Formula  System  Method  Remark  Energy relative to the monoclinic film [meV per formula unit]
Si:Hf$_{0.5}$Zr$_{0.5}$O$_2$ in the antipolar Pbca phase, 6.25 cation% Si  clamped to the polar phase's (111) plane at +1% biaxial strain, in its own lowest orientation, one quasi-random Hf15Zr15Si2O64 cell  r2SCAN  not checked against measurements; the monoclinic phase is strongly distorted  15.8
Si:ZrO$_2$ in the antipolar Pbca phase, 6.25 cation% Si  clamped to the polar phase's (001) plane at +1% biaxial strain, in its own lowest orientation, one quasi-random Zr30Si2O64 cell  HSE06 on r²SCAN+rVV10 geometries  not checked against measurements  115.8
tetragonal (P42/nmc) ZrO$_2$ doped with 6.25 at.% Ge (cation basis)  clamped to the polar phase's (001) plane at +3% biaxial strain, in its own lowest orientation, one quasi-random Zr30Ge2O64 cell  r2SCAN  the same calculation in r2SCAN+rVV10 missed its lab check; the tetragonal cell is distorted, and is tetragonal only on average  35.5